First-principles data

According to r2SCAN, YCuAsO (P4/nmm, #129) has a volume-specific absorption cross-section σ_abs/V of a small sphere in H₂O (400–700 nm) of 5.9 μm²/μm³ and a volume-specific absorption cross-section σ_abs/V of a small sphere in H₂O (700–1350 nm) of 22 μm²/μm³.
According to r2SCAN, Sc3RhPd2Sn3 (P-62m, #189) has a volume-specific absorption cross-section σ_abs/V of a small sphere in H₂O (400–700 nm) of 11 μm²/μm³ and a volume-specific absorption cross-section σ_abs/V of a small sphere in H₂O (700–1350 nm) of 3.3 μm²/μm³.
At the r2SCAN level, Ti2Ag3 (P4/nmm, #129) shows a volume-specific absorption cross-section σ_abs/V of a small sphere in H₂O (400–700 nm) of 17 μm²/μm³ and a volume-specific absorption cross-section σ_abs/V of a small sphere in H₂O (700–1350 nm) of 4.4 μm²/μm³.
At the r²SCAN+rVV10 level, CaScTe2 (R-3m, #166) shows a volume-specific absorption cross-section σ_abs/V of a small sphere in H₂O (400–700 nm) of 8.1 μm²/μm³ and a volume-specific absorption cross-section σ_abs/V of a small sphere in H₂O (700–1350 nm) of 17 μm²/μm³.